Simulation summary

* monoclinic zirconia (P2₁/c), Cl dopant on an O site adjacent to a Ga dopant on a Zr site (ClO–GaZr), charge -1, spin 1/2, on the O site with 3 Zr at a mean 2.09 Å, about C1 symmetry, nucleus: Zr with 7 O at 2.05 to 2.30 Å, 3.29 Å from the atom with the most spin: DD-PBE0 on HSE06 geometries (remark: not checked against measurements; this charge is never the stable one) CQ(⁹¹Zr) -21.6 MHz